DFT results

## NaSrCuF6 (P312), neutral Sr interstitial, 27-atom cell, from the pure elements
GAM results
remark: doubtful: it includes the strain energy of another functional's geometry
formation energy: -8.16 eV

## hexagonal Sc-Co-In compound Sc3Co2In4 (P-6, #174), neutral antisite cobalt on the scandium sublattice, 27-atom supercell, referenced to the pure elements
DFT-LDA results
remark: doubtful: it includes the strain energy of another functional's geometry
formation energy: 3.01 eV

## Cd2SeTe (Pm), neutral Cd vacancy (site 4 of 6), 24-atom cell, from the pure elements
DFT (PBEsol) results
formation energy: 2.77 eV

## rhombohedral barium hafnium sulfide (BaHf4S8) (R-3m, #166), neutral vacancy on the hafnium sublattice (site 2 of 2), 26-atom supercell, referenced to the pure elements
r²SCAN+SOC results
remark: doubtful: it includes the strain energy of another functional's geometry
formation energy: 5.64 eV

## Pt6PdAl (P4/mmm), neutral Pt-on-Al antisite, 32-atom cell, from the pure elements
TPSS results
remark: doubtful: it includes the strain energy of another functional's geometry
formation energy: 2.71 eV

## hexagonal Mg-Ir-Pt-In compound Mg3Ir2PtIn3 (P-62m, #189), neutral interstitial nitrogen atom, 27-atom supercell, referenced to the pure elements
HSE06 hybrid DFT results
remark: doubtful: it includes the strain energy of another functional's geometry
formation energy: 1.56 eV

## rhombohedral Cd2SSe (R3m, #160), neutral vacancy on the cadmium sublattice (site 2 of 8), 48-atom supercell, referenced to the pure elements
DFT-LDA results
remark: doubtful: it includes the strain energy of another functional's geometry
formation energy: 3.86 eV

## tetragonal Pt-In-Sn compound Pt9InSn2 (P4/mmm, #123), neutral antisite platinum on the tin sublattice, 24-atom supercell, referenced to the pure elements
AM05 results
remark: doubtful: it includes the strain energy of another functional's geometry
formation energy: 2.37 eV

## monoclinic hafnium niobium titanium carbide (Hf3Nb3TiC7) (Cm, #8), neutral vacancy on the hafnium sublattice (site 3 of 3), 42-atom supercell, referenced to the pure elements
MACE-MPA-0 (machine-learned potential) results
formation energy: 7.04 eV

## cubic Mo-Cr compound MoCr2 (Fd-3m, #227), neutral antisite molybdenum on the chromium sublattice, Mo-rich limit, 24-atom supercell
DFT (PBEsol) results
formation energy: 0.77 eV

## SrMg2InGe (I4mm), neutral Mg-on-In antisite, 25-atom cell, from the pure elements
WC results
formation energy: 0.67 eV

## InAl2BAs4 (R3m), neutral B vacancy, 32-atom cell, from the pure elements
r²SCAN+rVV10 results
formation energy: -0.50 eV

## monoclinic Mo3S7SeTi (Pm, #6), neutral antisite sulfur on the molybdenum sublattice (next to 5 S and 1 Se), 24-atom supercell, referenced to the pure elements
HSE06+D3(BJ) results
remark: doubtful: it includes the strain energy of another functional's geometry
formation energy: 5.83 eV

## tetragonal scandium titanium arsenide (Sc4TiAs5) (I4/m, #87), neutral vacancy on the arsenic sublattice (next to 5 Sc and 1 Ti), 40-atom supercell, referenced to the pure elements
r2SCAN meta-GGA results
formation energy: 3.41 eV

## tetragonal strontium iridium indium germanide (Sr2Ir4InGe3) (P-4m2, #115), neutral vacancy on the iridium sublattice (site 1 of 3), 30-atom supercell, referenced to the pure elements
HSE06 hybrid DFT results
remark: doubtful: it includes the strain energy of another functional's geometry
formation energy: 1.73 eV

## triclinic cesium tin gallium fluoride (CsSnGaF6) (P1, #1), neutral vacancy on the fluorine sublattice (site 2 of 6), 27-atom supercell, referenced to the pure elements
r2SCAN meta-GGA results
remark: doubtful: it includes the strain energy of another functional's geometry
formation energy: 5.36 eV

## Ca2Ni3P4 (P-4m2), neutral Ni-on-P antisite (5-fold site), 36-atom cell, from the pure elements
r²SCAN+rVV10 results
formation energy: 2.35 eV

## LaPd2GaGe (P4/nmm), neutral Pd vacancy (5-fold site), 30-atom cell, from the pure elements
DFT (PBEsol) results
formation energy: 1.90 eV

## trigonal Al5GaN4P2 (P3m1, #156), neutral antisite aluminum on the phosphorus sublattice (next to 4 Al), 36-atom supercell, referenced to the pure elements
r²SCAN+D3(BJ)-ATM results
remark: doubtful: it includes the strain energy of another functional's geometry
formation energy: 2.78 eV

## triclinic niobium tungsten molybdenum selenide (Nb2WMoSe8) (P1, #1), neutral vacancy on the selenium sublattice (site 7 of 8), 24-atom supercell, referenced to the pure elements
PET-OMAD-S (machine-learned potential) results
remark: doubtful: it includes the strain energy of another functional's geometry
formation energy: 3.21 eV

## orthorhombic As4In7N2P (Imm2, #44), neutral native phosphorus interstitial, 28-atom supercell, referenced to the pure elements
HSE06 hybrid DFT results
remark: doubtful: it includes the strain energy of another functional's geometry
formation energy: 0.38 eV

## monoclinic Sr-Ag-Zn compound SrAg6Zn6 (C2/m, #12), neutral vacancy on the zinc sublattice (site 1 of 2), 26-atom supercell, referenced to the pure elements
GAM results
remark: doubtful: it includes the strain energy of another functional's geometry
formation energy: 1.09 eV

## tetragonal Sc-Ti-Ru compound ScTi2Ru3 (P4/mmm, #123), neutral antisite titanium on the ruthenium sublattice (next to 6 Ru, 4 Sc and 4 Ti), 54-atom supercell, referenced to the pure elements
r2SCAN meta-GGA results
formation energy: 2.15 eV

## cubic yttrium iron silicide (Y3Fe4Si4) (I-43m, #217), neutral interstitial xenon atom, 33-atom supercell, referenced to the pure elements
MS-PBEl results
remark: doubtful: it includes the strain energy of another functional's geometry
formation energy: 9.39 eV

## orthorhombic Hf-Ir-Ga compound Hf5IrGa2 (Fmmm, #69), neutral vacancy on the hafnium sublattice (6-fold site), 32-atom supercell, referenced to the pure elements
vdW-DF-cx results
remark: doubtful: it includes the strain energy of another functional's geometry
formation energy: 2.91 eV

## rhombohedral Al6As6GaP (R3m, #160), neutral antisite arsenic on the aluminum sublattice (site 3 of 6), 42-atom supercell, referenced to the pure elements
HSE06 hybrid DFT results
remark: doubtful: it includes the strain energy of another functional's geometry
formation energy: 2.79 eV

## orthorhombic tantalum molybdenum nitride (Ta2MoN3) (Pmc21, #26), neutral vacancy on the nitrogen sublattice (next to 4 Mo and 1 Ta), 24-atom supercell, referenced to the pure elements
OFR2 results
remark: doubtful: it includes the strain energy of another functional's geometry
formation energy: 0.95 eV

## trigonal As2Ga8P3Sb3 (P3m1, #156), neutral vacancy on the gallium sublattice (next to 4 P), 48-atom supercell, referenced to the pure elements
DFT (PBEsol) results
formation energy: 3.76 eV

## monoclinic indium gallium aluminum arsenide (In5GaAl2As8) (Pm, #6), neutral vacancy on the aluminum sublattice (site 1 of 2), 32-atom supercell, referenced to the pure elements
HSE06 hybrid DFT results
remark: doubtful
formation energy: 4.55 eV

## CsPbIrH6 (P3m1), neutral Cs vacancy, 72-atom cell, from the pure elements
AM05 results
remark: doubtful: it includes the strain energy of another functional's geometry
formation energy: 2.54 eV

## monoclinic F8OW2 (C2/m, #12), neutral vacancy on the fluorine sublattice (site 3 of 3), 33-atom supercell, referenced to the pure elements
OFR2 results
remark: doubtful: it includes the strain energy of another functional's geometry
formation energy: 4.55 eV

## trigonal Ge2Se10Sn3 (P-3m1, #164), neutral vacancy on the selenium sublattice (site 1 of 5), 45-atom supercell, referenced to the pure elements
HSE06 hybrid DFT results
remark: doubtful: it includes the strain energy of another functional's geometry
formation energy: 1.89 eV